Calculated properties

clean (-111)-oriented slab of monoclinic ZrO2, reaction Zr* + 4 iPrOH(g) → Zr vacancy holding 4 H + Zr(OiPr)4(g) at a top Zr atom (originally bonded to 6 O), surface unit cell of 1.33 nm² by HSE06-D3(BJ)//r2SCAN+rVV10 (remark: r2SCAN+rVV10 missed its lab check on which materials etch; the last uptake includes an O atom's return to its site) => total reaction energy per atom removed -0.48 eV
α-quartz SiO2 (space group P3221), carbon replacing oxygen next to a potassium interstitial defect, charge 0, spin 1/2, about C1 symmetry, nucleus: O with 2 Si at 1.61 to 1.62 Å, 2.78 Å from the atom with the most spin by r2SCAN on HSE06 geometries => eQV_zz/h at the ¹⁷O nucleus -4.93 MHz, net spin within the atom's Voronoi cell 0.032 electrons
reaction MoH2(cyclo[CCHCHCHCH])(Cp)* → MoH2(Cp)* + cyclo[CCHCHCHCH]* on Mo/Si-terminated tetragonal MoSi2(110) by harmonic transition-state theory on optB88-vdW//rev-vdW-DF2 (remark: the same calculation in rev-vdW-DF2 missed its lab check on barriers) => log10 kb (s⁻¹ per site, unit coverages) at 300 °C 4.7
the transition state of the gas-phase protolysis Pt(CH3)2(CO)2 + HI → Pt(CH3)I(CO)2 + CH4, singlet path by ωB97X-D3(BJ) => bond-forming H···C distance 1.46 Å, Mayer bond order of the forming H-C bond 0.29
AuAl2 (space group Fm-3m), sulfur interstitial defect, S_Au plus the kicked-out Au atom, p_H2S = p_H2 = 1 bar, competing compounds not considered by RPBE on rescaled r2SCAN geometries (remark: not checked against measurements; the lowest interstitial has a host atom off its site, which may take a high barrier to reach; in the undisturbed crystal it would dissolve less, bind to vacancies more strongly and perhaps move faster) => log10 of the equilibrium concentration of dissolved S in atoms per host atom at 100 °C -30.6, log10 of the equilibrium concentration of dissolved S in atoms per host atom at 400 °C -17.8, log10 of the equilibrium concentration of dissolved S in atoms per host atom at 800 °C -11.7
baddeleyite-type HfO2, indium replacing hafnium next to silicon replacing hafnium, charge 0, spin 1/2, about C1 symmetry, nucleus: Hf with 7 O at 2.02 to 2.33 Å, 3.54 Å from the atom with the most spin by PBEsol on HSE06 geometries (remark: a lower, rearranged state exists) => net spin within the atom's Voronoi cell 0.001 electrons
indium zinc oxide (amorphous, 2 In per 1 Zn), In atom (bonded to 5 O and 1 H; to 5 O without the defect; 2.04 Å from the defect) at an O vacancy holding one H (charge +1; as H on metal; the missing O was bonded to 3 In and 1 Zn; nearest metals Zn at 2.0 Å, In at 2.1 Å, In at 2.2 Å, In at 2.8 Å and In at 3.5 Å) by LAK on r2SCAN geometries (remark: such values missed their lab check, which had only other elements; a learned potential made the glass) => ¹¹⁵In nuclear quadrupole coupling constant (C_Q) 155 MHz
monoclinic ZrO2 (space group P21/c), silver replacing zirconium, spin magnetic moments of 1 and 0 μB in charge states 0 and -1, respectively by DD-r2SCAN (remark: one charge is never the lowest (negative U); the same atoms are lower as another defect; the host also self-traps holes; such barriers missed their lab check, and real ones can be far lower) => Marcus barrier for hole capture in charge state -1 0.00 eV
interstitial O near the interface of SiO2 on Si3N4, 0.5 Å into the amorphous SiO2 from interface 2, bonded to 2 Si at charge +2, bonded to 2 Si at charge -2 by TASK (remark: one site in one model; includes a wider rearrangement of the stack; the defect moves or rebonds away from this site; not converged with the cell's size; the same calculation in HSE06 missed its lab check) => Hubbard U of the defect level, U_eff, with q = +1 as the middle charge state 0.62 eV
Al (space group Fm-3m), free-standing 2.41 nm diameter [111] nanowire, 199 atoms per repeat by r2SCAN => average bond length change upon relaxation from the ideal cut -0.3 %, maximum wire width measured from nucleus to nucleus 23.3 Å
amorphous In-Ga-Zn oxide (In:Ga:Zn = 2:1:3), H atom (of a hydroxyl; nearest O at 0.985 and 2.54 Å; its O has Zn at 2.06 Å (which has 4 O), In at 2.17 Å (5 O), In at 2.50 Å (6 O); H at 1.62 Å) at two interstitial H from a split H2 (charge 0; as one H on metal and a hydroxyl; the metals nearest to either H are Zn at 1.7 Å, Zn at 1.8 Å, Zn at 2.2 Å, In at 2.6 Å and In at 2.8 Å) by LAK on r2SCAN geometries (remark: such values missed their lab check, which had only other elements; a learned potential made the glass) => ²H quadrupolar coupling constant (C_Q) 0.238 MHz, EFG asymmetry parameter η 0.07
α-Al2O3 (space group R-3c), Zn on Al's site next to interstitial H, charge +2, spin 1, about C1 symmetry, nucleus: O with 3 Al at 1.88 to 2.00 Å, 2.72 Å from the atom with the most spin by PBEsol on HSE06 geometries => isotropic part of the ¹⁷O hyperfine tensor -13.1 MHz, ¹⁷O anisotropic HFCC A_aniso (A∥ = A_iso + 2A_aniso) -43.6 MHz, eQV_zz/h at the ¹⁷O nucleus -7.91 MHz, net spin within the atom's Voronoi cell 0.572 electrons
a free-standing (001) film of 6 cation layers cut from monoclinic (P21/c) Hf0.5Zr0.5O2, Hf and Zr in alternate planes, 2×1 cell, bare, doped with 1 Ge for Hf per 53 Å² cell, dopants in the outermost cation layer at the face with the lower vacuum level before doping by PBEsol on r2SCAN+rVV10 geometries (remark: the same calculation in r2SCAN+rVV10 missed its lab check; includes a lasting rearrangement of the host) => Ge segregation energy relative to the film centre, negative when favourable -1.078 eV per Ge
CdTe, chlorine replacing tellurium next to phosphorus replacing tellurium, charge 0, Cs symmetry, atom: the defect's P, with 4 Cd as neighbours by r2SCAN => on-site force constant along the stiffest axis (all other atoms fixed) 10.7 eV/Å², self-force constant along the middle principal axis with the rest of the lattice frozen 9.65 eV/Å², on-site IFC (softest axis, other atoms fixed) 7.97 eV/Å²
H/Ge(110) at a coverage of one H on every top-layer Ge atom, etch step (*Ge)(*GeH)2Ge(OH) + HF(g) → (*Ge)(*GeH)GeF(OH) + *GeH2 (HF breaking the Ge-Ge chain bond), 1.36 nm² supercell by r2SCAN+rVV10 (remark: its k-points omit Γ, so the gap may be too wide) => position of the slab's highest filled level prior to reaction, with the vacuum level set to zero -5.12 eV, pre-reaction lowest unoccupied energy level of the slab with respect to vacuum -3.00 eV
gaseous WF, name: tungsten monofluoride by binary-encounter-Bethe (BEB) theory on G0W0 levels//ωB97X-D3(BJ) (remark: not checked against measurements) => total EI cross section (10 eV) 0.590 Å², total EI cross section (12 eV) 1.44 Å², total EI cross section (15 eV) 2.57 Å², total EI cross section (20 eV) 4.27 Å², total EI cross section (30 eV) 6.20 Å², total EI cross section (50 eV) 7.50 Å²
SiH3SiH2SiH2–H bond-breaking step Si3H8* → SiH3SiH2SiH2* + H* on Si-terminated CoSi2(111) with 1.8 PF3 nm⁻² preadsorbed, 1.12 nm² surface supercell by rev-vdW-DF2 (remark: not checked against measurements) => ΔrE for separately adsorbed species -0.80 eV
amorphous In-Ga-Zn oxide (In:Ga:Zn = 1:1:2), O atom (bonded to 1 In, 1 Ga and 1 Zn; 3.42 Å from the defect) at an O vacancy holding two H (charge +2; as one H on metal and a hydroxyl; the missing O was bonded to 1 Ga and 2 Zn; nearest metals Ga at 1.9 Å, Zn at 2.0 Å, Zn at 2.5 Å, Ga at 3.3 Å and Zn at 3.4 Å) by HSE06 on r2SCAN geometries (remark: such values missed their lab check; a learned potential made the glass) => ¹⁷O QCC (C_Q) 3.88 MHz
substitutional Co on Ni sites at the NiAl(110)/3C-SiC(111) interface (Si-terminated SiC), 1 solute per 1.16 nm², 10:14 surface unit cell match, twist angle 10.9°, SiC strain 1.4% and -0.6% by r2SCAN (remark: not checked against measurements; an idealized interface, with no sites tried inside the SiC) => ΔEFS of a substitutional solute, bulk NiAl site to NiAl fracture surface (negative if bound) 0.04 eV
silylation channel of the gas-phase CoCl2 + Si2H6 reaction leading to Co(SiH3)Cl + SiH3Cl by r2SCAN-D4//ωB97X-D3(BJ) (remark: not checked against measurements; the saddle lies below the separated products) => ΔH‡ for the quartet channel at T = 298 K referenced to the isolated reactants 41.9 kJ mol⁻¹
rutile GeO2 (space group P42/mnm), vanadium (V, which isn't a vacancy) on Ge's site, charge 0, spin 1/2, about D2h symmetry, nucleus: O with 2 Ge at 1.87 to 1.90 Å and 1 V at 1.91 Å, 1.91 Å from the atom with the most spin, mean of 4 alike by PBEsol on HSE06 geometries => isotropic part of the ¹⁷O hyperfine tensor 5.71 MHz, ¹⁷O anisotropic HFCC A_aniso (A∥ = A_iso + 2A_aniso) 2.60 MHz, eQV_zz/h at the ¹⁷O nucleus 4.60 MHz, net spin within the atom's Voronoi cell 0.002 electrons
CH3 on PF3-precovered (2.9 nm⁻²) Ni-terminated δ-Ni2Si(100), b<a<c, 1.05 nm² surface supercell by r2SCAN+rVV10//rev-vdW-DF2 (remark: the same calculation in rev-vdW-DF2 missed its lab check on clean surfaces) => ΔE_ads (negative for stable adsorption) -2.28 eV, ΔΔE_ads vs. clean surface (positive = weaker binding) -0.13 eV
the reaction NH3* + F* → NH2* + HF* on Mo(321) precovered with 10.8 F per nm², 1.11 nm² cell by RPBE//rev-vdW-DF2 (remark: it binds differently on the clean surface) => ΔEa,app (covered − clean), with gas-phase reference states 1.80 eV
hexagonal La2O3 (space group P-3m1), yttrium replacing lanthanum next to an oxygen interstitial, charge +2, at a 4-fold site of O, C1 symmetry, local vibrational mode: the highest of 2 by PBEsol at r2SCAN's lattice (remark: its lab check passed, but had no case like this; the structure may be metastable in r2SCAN) => harmonic vibrational frequency 905 cm^-1